First-principles data

Formula; Space group; Method; Remark; Calculated energy gap [eV]
La6PtN4 (lanthanum platinum nitride); Cmcm; r2SCAN; -; 0.00
Rb3Nd2PmS6 (rubidium neodymium promethium sulfide); C2/m; HSE06; 4f levels left out; 3.13
C14H13Ag2NO5P2; P-1; HSE06; -; 4.13
intermetallic Ag6SnBi; Pmm2; r2SCAN; -; 0.00